Crystal & System & Method & Remark & Result \\
\hline
(0001)-oriented α-Al2O3 with its surface hydroxylated to 15.3 bridging OH per nm² & C atom (in C2H5Al; bonded to 3 H and C) of the adsorbed product of the step O-H* + O-AlEt2* → (O)2AlEt* + C2H6 (earlier: AlEt3 monomer binds at O-H and loses Et as C2H6), coverage 0.73 per nm² & r2SCAN+rVV10 & the product may have lower forms & interatomic distance between bonded C and H atoms 1.09 Å; C–C bond length 1.54 Å; height z (z = 0 at the top heavy atom of the adsorbate-free surface) 3.5 Å \\
β-Si3N4(0001) with 6.0 NH2 and 6.0 NH per nm² & C atom (in C7H13N2Zr; bonded to H, 2 C and Zr; one of 5 alike) of the adsorbed product of the step N-Zr(C5H5)(NMe2)2* + NH3 → N-Zr(C5H5)(NH2)(NMe2)* + HNMe2 (earlier: ZrCp(NMe2)3 binds at N-H and loses NMe2 as HNMe2), coverage 0.67 per nm² & r2SCAN+rVV10 & the product may have lower forms & interatomic distance between bonded C and H atoms 1.08 Å; C–C bond length 1.41 Å; interatomic distance between bonded C and Zr atoms 2.55 Å; height z (z = 0 at the top heavy atom of the adsorbate-free surface) 4.2 Å \\
clean NiSi(010) surface (indexed in Pnma with b as the shortest axis) & C atom (bonded to 3 H and C) of intact adsorbed HNEtMe, coverage 0.89 per nm² & r2SCAN+rVV10 & the thin slab distorts; the surface is metastable, as it has a lower form & interatomic distance between bonded C and H atoms 1.09 Å; C–C bond length 1.51 Å; height z (z = 0 at the top heavy atom of the adsorbate-free surface) 3.7 Å \\
clean amorphous InGaZnO4 surface & C atom (bonded to 2 H and C, and to Ga of the surface) of intact adsorbed (3-dimethylaminopropyl)dimethylindium, coverage 0.86 per nm² & r2SCAN+rVV10 & one small patch, and a learned potential made the glass; partly dissociated, with a bond stretched by over 18%; at best metastable, as a reacted form is lower & interatomic distance between bonded C and H atoms 1.10 Å; C–C bond length 1.53 Å; r(C_ads–Ga_surf) 2.00 Å; height z (z = 0 at the top heavy atom of the adsorbate-free surface) -0.4 Å \\